Computed values

| compound | space group | case | theory | computed widest gap near the Fermi level [eV] | computed gap between filled and empty levels [eV] | experiment |
|---|---|---|---|---|---|---|
| BeTeO4 | I-4 | In substituting for Be, 1 in 5 | r2SCAN meta-GGA | 2.985 | 0.000 | - |
| tetragonal MgZnO2 | P-4m2, No. 115 | substitutional Ga on the Zn site, 1 in every 8 substituted | PBE+D3 | 1.700 | 0.000 | Mg0.5Zn0.5O (alloy): band gap 4.5 eV (film) |